Computed values

When NbAs [I41md] is calculated with rev-vdW-DF2, the lowest Γ-point phonon frequency excluding acoustic modes (imaginary reported as negative) is 143.9 cm^-1.